Computed values

With r²SCAN, we obtain for Hf₂Zr₃N₄ in P-3m1, No. 164 (+1.5% biaxial strain in the (0001) plane) (remark: doubtful: the average over energy may be far from the value at the Fermi level itself, and can even change the other way) a density of states within about 0.2 eV of the Fermi energy of 0.415 states/eV per atom. With r²SCAN, we obtain for Co4Pd3Ni3 in P3m1 (+1% uniaxial strain along [11-20]) a density of states within about 0.2 eV of the Fermi energy of 1.010 states/eV per atom, a spin polarization P close to the Fermi level of -71.79 % and a largest local magnetic moment (spin contribution) of 2.068 μB. Calculations on ordered MnAl₁.₅Ga₁.₅ in C222, No. 21 with r²SCAN yield a density of states within about 0.2 eV of the Fermi energy of 0.381 states/eV per atom, a spin polarization P close to the Fermi level of 20.64 % and a largest local magnetic moment (spin contribution) of 2.607 μB. With MS-PBEl, we obtain for Nb₂Ti₄Co₃ in P-3m1, No. 164 a density of states within about 0.2 eV of the Fermi energy of 1.017 states/eV per atom, a spin polarization P close to the Fermi level of -12.48 % and a largest local magnetic moment (spin contribution) of 1.264 μB. With TM, we obtain for Ta2NbIr3In3 in Amm2 a density of states within about 0.2 eV of the Fermi energy of 0.428 states/eV per atom. With GAM, we obtain for TiIr₂Ni in I-4m2, No. 119 a density of states within about 0.2 eV of the Fermi energy of 1.204 states/eV per atom and an avg. Fermi velocity vF of 2.137 10⁵ m/s. With LDA (VWN), we obtain for TbPtSb in F-43m a density of states within about 0.2 eV of the Fermi energy of 3.662 states/eV per atom, an avg. Fermi velocity vF of 0.265 10⁵ m/s, a spin polarization P close to the Fermi level of -98.64 % and a largest local magnetic moment (spin contribution) of 5.904 μB. Calculations on BaBiF₆ in C2/m, No. 12 (on the lattice of CaBiF6) with LDA yield a density of states within about 0.2 eV of the Fermi energy of 0.520 states/eV per atom. Calculations on KRhF₆ in R-3, No. 148 (+2% biaxial strain in the (10-10) plane) with LDA yield a density of states within about 0.2 eV of the Fermi energy of 0.807 states/eV per atom, a spin polarization P close to the Fermi level of -99.70 % and a largest local magnetic moment (spin contribution) of 1.164 μB. Calculations on BaAg₂Sn₃ in P6/mmm, No. 191 with optB86b-vdW yield a density of states within about 0.2 eV of the Fermi energy of 0.426 states/eV per atom. Calculations on Ti₅Ni₃ in P4/mmm, No. 123 (-1.2% biaxial strain in the (001) plane) with r²SCAN yield a density of states within about 0.2 eV of the Fermi energy of 0.970 states/eV per atom, an elastic strain energy of 2.288 meV per atom and a ⟨σ∥⟩ (tension positive) of -1.832 GPa. Calculations on GdGa2 in P6/mmm (+3% uniaxial strain along [1-100]) with PBEsol+SOC yield a density of states within about 0.2 eV of the Fermi energy of 0.597 states/eV per atom, a largest local magnetic moment (spin contribution) of 6.803 μB and a largest single-atom μ_orb (magnitude) of 0.040 μB.